Calculated properties

LDA (VWN) predicts that a (100) slab of ordered Ga<sub>0.5</sub>Al<sub>0.5</sub> (Aem2) (film thickness 9.1 Å) (remark: doubtful: it includes the strain energy of another functional's geometry) has an E<sub>surf</sub> of 0.8 J m-2.